Calculated properties

We ran PBE0-D3(BJ) on gaseous TiCl3(O2CH) and found that its dipole moment is 2.63 D, its HOMO energy is -9.21 eV, its calculated HOMO-LUMO gap is 5.52 eV, its zero-point energy is 74.5 kJ/mol, its standard entropy at 298 K is 403 J/(mol K) and its harmonic wavenumber of the strongest infrared band is 512 cm-1. We ran r²SCAN + spin-orbit coupling on Pt8In2As (platinum indium arsenide) (space group P4/mmm) (cell and coordinates from the r²SCAN meta-GGA) and found that its mean Fermi velocity is 4.08 ×10⁵ m/s. We ran PBEsol on wz-AlN with Sc on 33.3% of all cation sites, added plane by plane to adjacent (0001) layers (variable-cell relaxation to zero stress, Al32Sc16N48 supercell, single-domain state) and found that its piezoelectric constant d33 is 12.1 pm/V, its piezoelectric constant d31 is -4.9 pm/V, its piezoelectric constant d15 is -5.6 pm/V and its piezoelectric constant d33,f of a clamped film (along c) is 7.07 pm/V. We ran RPBE on Sc on Ir's site in fcc Ir (space group Fm-3m) (remark: the same calculation in PBEsol missed its lab check) and found that its isotropic principal value of the elastic dipole (positive if it expands the crystal) is 6.8 eV. When Hf(NH)Br* on Hf/N-terminated HfN(100) is calculated with rev-vdW-DF2 (remark: the program warned about an electronic state), the net Bader charge on the adsorbate is -0.59 e, the work function change on adsorption (one adsorbate per 1.03 nm²) is 0.52 eV and the highest harmonic wavenumber of the adsorbate is 3442 cm-1. We ran r²SCAN on an N dangling bond (backed by three Ga) near the interface of HfO2 on GaN(0001) (1.2 Å into the GaN from interface 2, the N face, (000-1), of GaN against HfO2) (remark: one site in one model; shallow levels aren't counted) and found that its stable charge with the Fermi level at the VBM of GaN is 0.00 e and its stable charge with the Fermi level at the CBM of GaN is -1 e. We ran PBEsol on rescaled r²SCAN geometries on carbon in an interstitial position (C_i) in platinum dialuminide (space group Fm-3m) (P_CH4 = P_H2 = 1 bar, solid solution only, compounds not considered) (remark: not checked against measurements; a lower, broken-up form of the interstitial isn't counted) and found that its log10 of the solubility in C atoms per host atom (100 °C) is -45.6, its log10 of the solubility in C atoms per host atom (400 °C) is -22.8 and its log10 of the solubility in C atoms per host atom (800 °C) is -12.0. When an O atom (in C2HF3O2; bonded to C, and to Si of the surface) of reacted CF3COOH (inserted into a surface Si-Si bond) on Si(100)-(2×1), with one Cl on each dimer atom (coverage 0.85 per nm²) is calculated with HSE06 ΔSCF on r²SCAN+rVV10 geometries (remark: not checked against measurements; other products may be lower), the core-level O 1s binding-energy shift (relative to O bonded to C in gaseous CF3COOH) is -1.85 eV. When the gas-phase reaction Sn(NMe2)2 → Sn(NMe2) + NMe2 is calculated with a collision-limit estimate on CCSD(T)//PBE0-D3(BJ) (remark: not checked against measurements), the log10 of an upper bound on the high-pressure rate constant in s⁻¹ (200 °C) is -8.4, the log10 of an upper bound on the high-pressure rate constant in s⁻¹ (300 °C) is -3.6 and the log10 of an upper bound on the high-pressure rate constant in s⁻¹ (400 °C) is -0.2. When an O atom (bonded to 2 In and 2 Zn; 3.66 Å from the defect) at an O vacancy holding one H (charge +1; as H on metal; the missing O was bonded to 1 In and 3 Zn; nearest metals Zn at 1.6 Å, Zn at 2.3 Å, In at 2.3 Å, Zn at 2.9 Å and Zn at 3.6 Å) in amorphous In-Zn mixed oxide with a molar In-to-Zn ratio of 1:2 is calculated with HSE06 on r²SCAN geometries (remark: such values missed their lab check; a learned potential made the glass; includes a lasting rearrangement of the glass), the quadrupole coupling C_Q of ¹⁷O is -2.85 MHz. We ran PBEsol on r²SCAN geometries on copper diffusing by the vacancy mechanism in nickel monosilicide (space group Pnma) (replacing silicon, paired with a silicon vacancy, b the shortest and c the longest axis) (remark: not checked against measurements; activation energies built on it missed their lab check) and found that its migration barrier (along [010]) is 1.17 eV, its upper bound on the migration barrier (in all three dimensions) is 1.62 eV and its top of the highest hop in which the guest moves (above the lowest guest-vacancy pair) is 0.62 eV. When ZrPdSb (zirconium palladium antimonide) (space group Pnma) (r²SCAN geometry, b < a < c setting) is calculated with r²SCAN, the ballistic conductance per area (across the (001) plane) is 0.255 ×10¹⁵ S/m², the ballistic conductance per area (across the (100) plane) is 0.308 ×10¹⁵ S/m², the ballistic conductance per area (across the (010) plane) is 0.226 ×10¹⁵ S/m², the ballistic conductance per area (across the (110) plane) is 0.250 ×10¹⁵ S/m², the ballistic conductance per area (across the (101) plane) is 0.310 ×10¹⁵ S/m² and the ballistic conductance per area (across the (011) plane) is 0.233 ×10¹⁵ S/m². We ran r²SCAN on Ce-doped m-Hf0.5Zr0.5O2 (P21/c), 6.25 cat% Ce (in-plane lattice fixed to the polar phase's (001) plane at -3% biaxial strain, most stable orientation of this phase, one Hf15Zr15Ce2O64 special quasirandom structure) (remark: not checked against measurements) and found that its shortest edge of the pseudocubic cell is 4.926 Å, its middle edge of the pseudocubic cell is 5.127 Å and its longest edge of the pseudocubic cell is 5.472 Å. We ran r²SCAN+rVV10 on the reaction O-[C4H12NSi]* + WF6 → O-WF5* + [C4H12NSi]F at a full inhibitor layer of bis(dimethylamino)dimethylsilane (bound by SiMe2(NMe2)2 + H* → SiC4H12N* + C2H7N; 1.8 per nm²), less one molecule per cell, on amorphous Al2O3 surface with an OH density of 7.2 nm⁻² (1.11 nm² surface unit cell) (remark: not checked against measurements; an unconfirmed saddle; one patch of a glass that a learned potential made; other bonds change too; the slab has a lower form) and found that its transition-state energy (relative to the separated reactants) is -0.40 eV and its activation barrier (from the adsorbed state) is 0.69 eV. When the gas-phase dissociative ionization e⁻ + SnMe2Et → SnMe2⁺ + C2H5 + 2 e⁻ is calculated with ωB97M-V//ωB97X-D3(BJ) (remark: not checked against measurements), the thermochemical threshold energy at 0 K is 9.13 eV. We ran r²SCAN+rVV10 on a 3R-like MoSi2N4 homobilayer with the stacking sequence AbBcBbA BcCaCcB (stacking written from the bottom layer up, anion sites capitalized, field-effect doping with two symmetric gates, 300 K electronic temperature, no relaxation upon doping) (remark: not checked against measurements; rough if the carriers fill a light pocket) and found that its Fermi level minus the valence band maximum with 3×10¹³ holes per cm² is -57 meV, its Fermi level minus the valence band maximum with 1×10¹³ holes per cm² is -6 meV, its Fermi level minus the valence band maximum with 0.3×10¹³ holes per cm² is 33 meV, its Fermi level minus the conduction band minimum with 0.3×10¹³ electrons per cm² is -26 meV, its Fermi level minus the conduction band minimum with 1×10¹³ electrons per cm² is 6 meV and its Fermi level minus the conduction band minimum with 3×10¹³ electrons per cm² is 44 meV. When a free-standing 3.01 nm thick (111) film of RhAl (space group Pm-3m) (35 atomic layers, both faces Al-terminated) is calculated with PBEsol + non-self-consistent spin-orbit coupling on rescaled r²SCAN geometries, the density of states at the Fermi level is 0.244 states/(eV atom). We ran r²SCAN on r²SCAN+rVV10 geometries on an unsupported (101) nanosheet comprising 16 cationic layers of orthorhombic Pca21-Hf0.5Zr0.5O2 (polarization along the c axis, alternating Hf/Zr layers, bare surfaces) (remark: not checked against measurements; unsure, as the film's gap is nearly or fully closed in r2SCAN+rVV10; it may have no barrier to the lower form; only metastable) and found that its vacuum level at the polarization's positive face minus that at its negative face is -4.66 eV. We ran transition-state theory on HSE06-D3(BJ)//r²SCAN+rVV10 on the reaction [C5H13O2Si]* + Mo(CO)6 → [C5H13O2Si]Mo(CO)5* + CO at a full inhibitor layer of trimethoxy(propyl)silane (bound by Si(nPr)(OMe)3 + H* → SiC5H13O2* + CH4O; 2.8 per nm²), less one molecule per cell, on amorphous SiO2 surface with an OH density of 4.1 nm⁻² (in-plane cell area 1.45 nm², pressure of the gas 10 Pa) (remark: not checked against measurements; one patch of a glass that a learned potential made; the slab has a lower form; with estimated vibrations) and found that its log10 of the rate constant of the reaction from the adsorbed state in s⁻¹ (250 °C) is -4.4. We ran rev-vdW-DF2 on solid Fe(C7H16N3)2(tmeda) (C7H16N3 has SMILES CC(C)[N-]N=NC(C)(C)C) (molecular crystal, space group C2/c, Z = 2 in the primitive cell) (remark: this method missed its lab check on differences between like compounds; this functional's sublimation energies depend on the pseudopotentials) and found that its static sublimation energy (no vibrations) is 148.5 kJ/mol, its sublimation enthalpy at 298 K (estimated as the static energy minus 2RT) is 143.5 kJ/mol, its energy to separate the crystal into unrelaxed molecules is 153.5 kJ/mol and its energy change of a free molecule on relaxing from its shape in the crystal is -5.0 kJ/mol. When the reaction AlBrCl2* → AlCl2* + Br* on Al-terminated γ-TiAl(110) is calculated with harmonic transition-state theory on RPBE//rev-vdW-DF2, the log10 of the forward rate constant in s⁻¹ (200 °C) is 11.0, the log10 of the forward rate constant in s⁻¹ (300 °C) is 11.3, the log10 of the forward rate constant in s⁻¹ (400 °C) is 11.5, the log10 of the backward rate constant in s⁻¹ (300 °C, per site at unit coverages) is 11.0 and the log10 of the reaction probability per collision from the gas (300 °C) is 0.0. We ran r²SCAN+rVV10 on Fe adatom on a free-standing 1T-TiS2 monolayer with a nearest-neighbour S divacancy across the layer, one vacancy in the top and one in the bottom face (transition state for permeation through the layer) and found that its distance from the sheet's mid-plane is 2.14 Å, its Bader charge of Fe is 0.57 e, its Hirshfeld moment of Fe is 3.15 μB, its net spin moment is 6 μB, its shortest Fe-S distance is 2.24 Å and its shortest Fe-Ti distance is 2.47 Å. We ran rev-vdW-DF2 on SiH4 adsorbed on TiN(111) with a full monolayer of NH at the next N lattice sites (associative (non-dissociative) adsorption at 1.08 nm⁻²) (remark: not checked against measurements; an idealized termination) and found that its adsorption energy (negative if bound) is -0.20 eV. When S_W in W(100) (site depth 4.6 Å) is calculated with rev-vdW-DF2 (remark: this method missed its lab check on pure metals), the substitution energy (S taken from gaseous H2S minus H2, W returned to solid W) is 2.62 eV. We ran LAK on r²SCAN geometries on an O atom (bonded to 1 In, 1 Ga and 2 Zn; 3.84 Å from the defect) at an O vacancy holding two H (charge 0; as two H on metals; the missing O was bonded to 3 Ga; nearest metals Ga at 1.6 Å, Ga at 2.1 Å, Ga at 2.8 Å, Ga at 2.9 Å and Zn at 3.3 Å) in a-InGaZnO4 (cooling rate 3 K/ps) (remark: such values missed their lab check; a learned potential made the glass; includes a lasting rearrangement of the glass) and found that its quadrupole coupling C_Q of ¹⁷O is -2.90 MHz. We ran transition-state theory on rev-vdW-DF2//r²SCAN+rVV10 on the reaction N-H* + MoF6 → N-MoF5* + HF on amorphous Si2N2O functionalized with NH2 at 1.7/nm², OH at 3.4/nm² and NH at 3.4/nm² (in-plane cell area 1.18 nm², pressure of the gas 10 Pa) (remark: this method missed its lab check on sticking probabilities; includes a surface proton's move; its edge-sharing tetrahedra may be unusually reactive; one patch of a glass that a learned potential made; the slab has a lower form; with estimated vibrations) and found that its log10 of the rate constant of the reaction from the adsorbed state in s⁻¹ (250 °C) is 3.5. When SiMe4 adsorbed on hydroxylated monoclinic HfO2(-111), with 2.3 terminal OH, 2.3 bridging OH and 2.3 H2O per nm² (associative (non-dissociative) adsorption at 0.76 nm⁻²) is calculated with r²SCAN+rVV10 (remark: not checked against measurements), the adsorption energy (negative if bound) is -0.55 eV. When a molybdenum-on-aluminum substitution (MoAl) in aluminum arsenide (1 × 10^20 defects per cm^3, each with charge +1 and 2 unpaired electrons, no phonon scattering by free carriers) is calculated with HSE06 (partly with r²SCAN force constants) + T-matrix and Boltzmann transport (remark: the same calculation in r2SCAN missed its lab check on dopants that give free carriers; the defect's scattering is probably a little low; leaves out scattering by the defect's spin or reorientation), the lattice thermal conductivity at 300 K (free paths limited by boundaries to 20 nm) is 7.25 W/(m K), the lattice thermal conductivity at 300 K (free paths limited by boundaries to 100 nm) is 15.3 W/(m K) and the lattice thermal conductivity at 300 K (free paths limited by boundaries to 1000 nm) is 27.3 W/(m K). When a platinum-on-silicon substitution (PtSi) in beta-silicon nitride (space group P63/m) (charge state -4, off-center Pt, free-carrier scattering neglected, defect concentration 1×10²⁰ cm⁻³, 300 K, RTA) is calculated with HSE06 (partly with r²SCAN force constants) + T-matrix and Boltzmann transport (remark: the same calculation in r2SCAN missed its lab check on dopants that give free carriers; the defect's scattering is probably a little low; this method makes the pure crystal's conductivity far too high), the phonon frequency (below which 50% of the heat is carried) is 4.7 THz and the phonon mean free path (below which 50% of the heat is carried) is 42 nm. We ran LAK on r²SCAN geometries on heavily yttrium-doped ZnO (P63mc, 2.78% of the zinc replaced, 1.2×10²¹ dopant atoms/cm³) (periodic neutral impurities, r2SCAN lattice of the undoped host, spin-orbit coupling neglected) (remark: not checked against measurements) and found that its Fermi level above the conduction band edge (undoped host with as many electrons in jellium) is 1.185 eV. We ran LAK ΔSCF on r²SCAN geometries on an O atom (bonded to 3 Al at 1.78 to 1.82 Å; 2.7 Å from the defect's centre; 3.8 Å into the amorphous Al2O3 from the electrode's outer plane) at an O vacancy (3.9 Å into the amorphous Al2O3 from the electrode's outer plane) in a stack of amorphous Al2O3 capacitor with TiN(001) electrodes and 5.2 excess O atoms per nm² (remark: atoms' shifts narrowly missed their lab check; one small model of the interface; the stack has a lower, rebuilt form; the shift's zero is unsure by a few tenths of an eV) and found that its core-level O 1s binding-energy shift (relative to the mean line 3 to 5.5 Å from the metal in the amorphous Al2O3 without the defect) is 1.04 eV. We ran PBEsol on interstitial C in wurtzite AlN (space group P63mc) (in the lowest form on its migration path) (remark: a rival form or path lies close; not checked against measurements) and found that its relaxation volume (charge +2, Fermi level at the valence band top) is 12.8 Å³ and its relaxation volume (charge +2, Fermi level at the conduction band bottom) is 26.0 Å³.